Calculated properties

CoThSi3 (space group I4mm, #107), (100) slab, 8.3 Å film
functional: GGA-PBEsol
surface energy γ: 1.6 J/m^2

Cu3Co (space group C2/c, #15), (001) slab, 7.0 Å film
functional: MACE-MPA-0 (machine-learned potential)
surface energy γ: 1.6 J/m^2

Cu3Ti-type SnCu3, (100) slab, 4.3 Å film
functional: GGA-PBEsol
surface energy γ: 1.1 J/m^2

rocksalt BaS, (110) slab, 13.7 Å film
functional: BLYP+D3(BJ)
remark: doubtful: it includes the strain energy of another functional's geometry
surface energy γ: 1.0 J/m^2

ZrO2 (space group Pca21), (100) surface, 10.5 Å film
functional: r2SCAN meta-GGA
remark: doubtful: it includes the strain energy of another functional's geometry
surface energy γ: 1.5 J/m^2
lab value: ZrO2 (phase not stated): mean surface energy = 0.6 J/m²

Hg2Cd3Te5 (space group I-4m2, #119), (100) slab, 6.9 Å film
functional: GGA-PBEsol
surface energy γ: 0.2 J/m^2

ZnO (space group P4_2/mnm, #136), (100) slab, 8.3 Å film
functional: rigid-ion Morse (force field)
surface energy γ: 1.0 J/m^2

CuNi2 (space group P-3m1, #164), (11-20) slab, 3.8 Å film
functional: DFT-LDA
remark: doubtful: it includes the strain energy of another functional's geometry
surface energy γ: 3.1 J/m^2

WGeSi (space group I4mm, #107), (100) slab, 6.5 Å film
functional: PET-OMAD-S (machine-learned potential)
surface energy γ: 2.5 J/m^2

ZnSiN2 (space group R3m), (11-20) surface, 6.1 Å film
functional: PBE+D3(BJ)
remark: doubtful: it includes the strain energy of another functional's geometry
surface energy γ: 1.5 J/m^2

Mn2BaSb2 (space group I4/mmm, #139), (101) slab, 8.4 Å film
functional: DFT-LDA
remark: not the ground state; doubtful: it includes the strain energy of another functional's geometry
surface energy γ: 0.5 J/m^2

C49 TiSi2 (space group Cmcm, #63), (001) slab, 5.3 Å film
functional: GGA-PBEsol
remark: doubtful: it includes the strain energy of another functional's geometry
surface energy γ: 1.9 J/m^2

NbTiB2 (space group Amm2, #38), (010) slab, 4.9 Å film
functional: GGA-PBE
surface energy γ: 3.5 J/m^2

CuAgCl2 (space group P3m1, #156), (11-20) slab, 5.9 Å film
functional: GGA-PBE
surface energy γ: 0.0 J/m^2

Al2O3 (space group P3_121, #152), (0001) slab, 8.3 Å film
functional: DFT-LDA
remark: doubtful: it includes the strain energy of another functional's geometry
surface energy γ: 1.6 J/m^2
lab value: Al2O3 (phase not stated): mean surface energy = 0.905 J/m² (face)

Ni3Ir (space group R-3m, #166), (11-20) slab, 5.2 Å film
functional: PET-OMat-S (machine-learned potential)
surface energy γ: 2.4 J/m^2

CoFeB (space group Fmmm, #69), (110) slab, 5.3 Å film
functional: DFT-LDA
remark: doubtful: it includes the strain energy of another functional's geometry
surface energy γ: 3.5 J/m^2

Al2GaP3 (space group Cc, #9), (010) slab, 11.7 Å film
functional: GGA-PBE
surface energy γ: 0.8 J/m^2

Hf4ZrC5 (space group C2/m), (110) surface, 6.2 Å film
functional: PET-OMAD-S (machine-learned potential)
surface energy γ: 3.7 J/m^2

Al4NiIr2Ru (space group R-3m, #166), (10-10) slab, 4.8 Å film
functional: SevenNet-0 (machine-learned potential)
surface energy γ: 2.1 J/m^2

In2Pt3 (space group P6_3/mmc, #194), (0001) slab, 20.6 Å film
functional: r2SCAN meta-GGA
remark: doubtful: it includes the strain energy of another functional's geometry
surface energy γ: 1.0 J/m^2

Al2In3As4Sb (space group Cm, #8), (010) slab, 8.5 Å film
functional: GGA-PBEsol
surface energy γ: 0.6 J/m^2

awaruite (FeNi3), (111) slab, 6.0 Å film
functional: vdW-DF-C09
remark: doubtful: it includes the strain energy of another functional's geometry
surface energy γ: 2.9 J/m^2

Mo3W (space group C2/m, #12), (100) slab, 4.4 Å film
functional: EAM (force field)
surface energy γ: 2.3 J/m^2